AlPt2 (I4/mmm, #139), neutral O interstitial defect, 27 atoms per supercell / HSE06 / density of states within about 0.4 eV of the Fermi level 0.271 states/eV per atom
ZrNb3Fe8 (R3m), Ti substituting for Zr, 1 in 4 / PBEsol / density of states within about 0.4 eV of the Fermi level 1.306 states/eV per atom / spin polarisation near the Fermi level -9.09 % / net spin moment of the cell 28.68 μB / largest spin moment on one atom 1.288 μB
SnIrTe4(0 1 0) (C2/m, #12), 8.2 Å thick layer / MS-PBEl / calculated band gap 0.00 eV
SnAuPd4As2 (Immm, #71) / PET-MAD-S 1.6 (machine-learned potential) / elastic Debye temperature 199.8 K
silver copper sulfide (Cmcm, #63), neutral antisite Cu on the Ag sublattice, 24-atom cell, μ_i = μ_i(pure element) / GAM / defect formation energy 0.06 eV
Zn2Ti3O (P4132, #213) / PBEsol+DMFT / largest lasting moment of a d shell in the paramagnet 0.298 μB / largest instantaneous moment of a d shell 1.668 μB / mass enhancement of the quasiparticles 1.357
Sn3Au3K(1 0 0) (Pmmn, #59), 7.0 Å thick layer / r2SCAN / mean distance to the nearest neighbour 2.834 Å / distance between the film's outermost nuclei 5.470 Å / shortest distance between two atoms 2.714 Å
Bi4Ni4Zr2Hf (Fmm2, #42), neutral Bi monovacancy (4-fold site), 33-atom cell, μ_i = μ_i(pure element) / PET-OMat-S+D3(BJ) (machine-learned potential) / defect formation energy 4.20 eV
ordered AgTe0.5S0.5 (Pc, #7), neutral Ag monovacancy (next to 3 Ag, 1 S and 2 Te), 32-atom cell, μ_i = μ_i(pure element) / LDA / defect formation energy 0.25 eV
AgAuK2O4(0 1 0) (Amm2, #38), 10.7 Å thick layer / vdW-DF3-opt2 / ionization potential 4.13 eV
Ru6WTi5(0 0 1) (Immm, #71), 19.4 Å thick layer / PBEsol / density of states within about 0.2 eV of the Fermi level 0.613 states/eV per atom
Al4InPAs4 (Imm2, #44), Mg substituting for Al (site 2 of 4), site fraction 1/20 / r2SCAN / calculated widest gap near the Fermi level 1.723 eV / calculated gap between filled and empty levels 0.000 eV
Sc2NbPt9 (P4/mmm), Ir substituting for Pt (site 2 of 4), 1 in 18 / PET-OMat-S (machine-learned potential) / substitution energy 0.70 eV
Ir6FeRu (P4/mmm, #123), Ni substituting for Ru, site fraction 1/4 / PBEsol / density of states within about 0.4 eV of the Fermi level 1.061 states/eV per atom / net spin moment of the cell 0.000 μB / largest spin moment on one atom 2.097 μB
Zn2AgBO4(1 0 0) (I-42m, #121), 7.1 Å thick layer / HSE03 / calculated band gap 1.86 eV
Mg2InGa (P4/mmm), neutral In-on-Mg antisite, 32-atom cell, from the pure elements / PET-MAD-S 1.6 (machine-learned potential) / defect formation energy 0.27 eV
cubic potassium tantalate, Ge substituting for Ta, site fraction 1/7 / r2SCAN / calculated widest gap near the Fermi level 3.035 eV / calculated gap between filled and empty levels 0.000 eV [measured: undoped KTaO3 (perovskite, Pm-3m): band gap = 3.5 eV]
CuBaAs (I41md, #109) / PBEsol (remark: without LO-TO splitting) / top optical phonon 185 cm⁻¹
Au4PtSc5 (P4/mmm, #123) / r2SCAN / lattice constant a 3.387 Å / lattice constant c 16.60 Å / density 10.53 g/cm³ / mean distance to the nearest neighbour 2.901 Å / shortest distance between two atoms 2.861 Å
ZnZr2Y (P4mm, #99) / HSE06 (remark: doubtful: it includes the strain energy of another functional's geometry) / energy of formation -0.11 eV per atom
Sr3FeN3 (P63/m) / HSE06 / density of states within about 0.4 eV of the Fermi level 0.159 states/eV per atom / largest spin moment on one atom 2.057 μB
IrRh3Cu3 (P63/m) / r2SCAN / density of states within about 0.4 eV of the Fermi level 0.987 states/eV per atom
SnPb4SeTe4(11-20) (R-3m, #166), 9.0 Å thick layer / r2SCAN / mean distance to the nearest neighbour 2.973 Å / distance between the film's outermost nuclei 7.082 Å / shortest distance between two atoms 2.868 Å
Ni5V4 (I4/mmm, #139), Co substituting for Ni (next to 8 Ni and 4 V), site fraction 1/15 / HSE06 / substitution energy 0.86 eV
W5Ta2(0001) (R-3m, #166), 12.9 Å thick layer / r2SCAN / work function 4.20 eV
GaZnScCa, thin film exposing the (110) face, around 7 angstroms thick, outermost calcium swapped out for lanthanum / LDA / work function 3.53 eV
cesium tetrachloroaluminate (Pnma, #62), neutral Cl monovacancy (site 1 of 3), 24-atom cell, μ_i = μ_i(pure element) / r2SCAN / defect formation energy 4.14 eV
spinel nickel germanate, Rh substituting for Ni, site fraction 1/8 / AM05 / net spin moment of the cell 13 μB / largest spin moment on one atom 1.512 μB
Sc4HfCu5 (P4/mmm), (101) surface, 9.4 Å film / PBEsol / density of states within about 0.2 eV of the Fermi level 1.072 states/eV per atom
SnBaGe (P2/c, #13) / HSE06 (remark: doubtful: it includes the strain energy of another functional's geometry) / energy of formation -0.57 eV per atom
ScAl2B6 (P6/mmm), neutral B vacancy, 54-atom cell / r2SCAN+D3(BJ) / density of states within about 0.4 eV of the Fermi level 0.179 states/eV per atom
ordered Ge0.4Si0.6 (Imma, #74) / PBEsol / calculated widest gap near the Fermi level 0.284 eV / calculated gap between filled and empty levels 0.284 eV